Calculations on L12-ordered Pt3Co with r2SCAN meta-GGA (remark: metallic, and in good metals electrons carry most of the heat) yield an electronic thermal conductivity by Wiedemann Franz at 300 K (PBEsol) of 95 W/(m K), a bulk over shear modulus of 2.53, a longitudinal sound speed of 4.49 km/s, a transverse sound speed of 2.29 km/s, a mean sound speed of 2.56 km/s, a Debye temperature of 313 K and a minimum lattice thermal conductivity of 0.85 W/(m K).
With r2SCAN meta-GGA, we obtain for ZrHf2B6 in P6/mmm, No. 191 (remark: metallic, and in good metals electrons carry most of the heat) an electronic thermal conductivity by Wiedemann Franz at 300 K of 140 W/(m K), a bulk over shear modulus of 1.01, a longitudinal sound speed of 7.86 km/s, a transverse sound speed of 5.13 km/s, a mean sound speed of 5.62 km/s, a Debye temperature of 776 K and a minimum lattice thermal conductivity of 2.2 W/(m K).
Calculations on InPt2Ca2 in C2/c, No. 15 with r2SCAN meta-GGA (remark: metallic, and in good metals electrons carry most of the heat) yield an electronic thermal conductivity by Wiedemann Franz at 300 K of 24 W/(m K), a bulk over shear modulus of 2.43, a longitudinal sound speed of 3.73 km/s, a transverse sound speed of 1.92 km/s, a mean sound speed of 2.15 km/s, a Debye temperature of 226 K and a minimum lattice thermal conductivity of 0.53 W/(m K).
With r2SCAN meta-GGA, we obtain for InAuPd2 in P4/mmm, No. 123 (remark: metallic, and in good metals electrons carry most of the heat) an electronic thermal conductivity by Wiedemann Franz at 300 K of 71 W/(m K), a bulk over shear modulus of 2.74, a longitudinal sound speed of 4.18 km/s, a transverse sound speed of 2.07 km/s, a mean sound speed of 2.32 km/s, a Debye temperature of 271 K and a minimum lattice thermal conductivity of 0.71 W/(m K).